LDA run on BiVC2 (R3m) finished: formation energy from the elements = 0.98 eV/atom
PBEsol run on ordered Ba0.5Sr0.5MoO3 (P4/mmm) finished: formation energy from the elements = -2.53 eV/atom
PBEsol run on BiFeO3 (P4mm) (remark: not the ground state) finished: formation energy from the elements = -1.24 eV/atom
AM05 run on ordered ScIn0.5Ga0.5O3 (R3) (remark: doubtful: it includes the strain energy of another functional's geometry) finished: formation energy from the elements = -2.57 eV/atom
PET-MAD-S 1.6 (machine-learned potential) run on K2AgTaS4 (Fddd) finished: formation energy from the elements = -1.24 eV/atom
PBE run on ScInGa2O6 (P-3m1) finished: formation energy from the elements = -2.16 eV/atom
rSCAN run on RhCo (Fd-3m) (remark: doubtful: it includes the strain energy of another functional's geometry) finished: formation energy from the elements = 0.04 eV/atom
PBE run on VInO3 (R3c) finished: formation energy from the elements = -1.84 eV/atom
PBEsol run on PtLi4 (Im-3m) finished: formation energy from the elements = -0.15 eV/atom
PBE+D3(BJ) run on PtMoSe2Te2 (P3m1) finished: formation energy from the elements = -0.19 eV/atom
SevenNet-0 (machine-learned potential) run on Ag3CuNi2Sn2 (P-4m2) finished: formation energy from the elements = 0.01 eV/atom
PBEsol run on LuSi2NbO8 (I-4m2) finished: formation energy from the elements = -3.06 eV/atom
r²SCAN run on MgLiF3 (Pm-3m) finished: formation energy from the elements = -3.38 eV/atom
PBE run on ordered Na0.5Li0.5BH4 (Amm2) (remark: doubtful: it includes the strain energy of another functional's geometry) finished: formation energy from the elements = -0.32 eV/atom
PBE run on LiGa2 (Fm-3m) finished: formation energy from the elements = -0.03 eV/atom
PBE run on Ag2CdSn (P3m1) finished: formation energy from the elements = 0.06 eV/atom
AM05 run on AuAl2 (P-3m1) finished: formation energy from the elements = -0.22 eV/atom [measured: AuAl2 (α): formation enthalpy -126.4 kJ/mol]
vdW-DF-cx run on Cu4BN2Cl (P4/mmm) finished: formation energy from the elements = 0.05 eV/atom
PBE run on WSiC2 (P3m1) (remark: doubtful: it includes the strain energy of another functional's geometry) finished: formation energy from the elements = 0.21 eV/atom
MACE-MPA-0+D3(BJ) (machine-learned potential) run on ordered Bi2Se1.5Te1.5 (Pm) finished: formation energy from the elements = -0.30 eV/atom
r²SCAN run on kagome FeSn (P6/mmm) (remark: not the ground state; doubtful) finished: formation energy from the elements = 0.05 eV/atom
LDA run on 51R-SiC (R3m) (remark: doubtful: it includes the strain energy of another functional's geometry) finished: formation energy from the elements = -0.25 eV/atom [measured: SiC (β, F-43m): formation enthalpy -65.27 kJ/mol (298.15 K)]
PBE run on ordered Ge0.25Sn0.75O (P4/mmm) finished: formation energy from the elements = -0.78 eV/atom
LDA run on HfTaNb2N4 (P3m1) (remark: doubtful: it includes the strain energy of another functional's geometry) finished: formation energy from the elements = -1.60 eV/atom